When Si: the Si(001) surface with 3 N and 2 O added, structure e67ea7 is calculated with PBEsol, the energy relative to the starting structure is -0.09 eV.